Computed values

According to r2SCAN+rVV10, half-Heusler YPdSb (2 1 0) has a surface energy γ of 1.46 J/m2.
At the r²SCAN level, Hf4CS (0001) in P-6m2, no. 187 shows an E_vac − EF of 5.05 eV.
According to r²SCAN, Co2Rh4AsP2 in I4mm, no. 107 has a density of 9.10 g/cc, a decomposition energy ΔEd (compound minus competing phases) of 76 meV atom⁻¹, a cohesive energy (E_coh) of 5.09 eV atom⁻¹ and a density of states at the Fermi level of 0.37 per eV per atom.
According to r²SCAN, the (111) surface of YScGe2 in Pmmn has an E_vac − EF of 3.90 eV.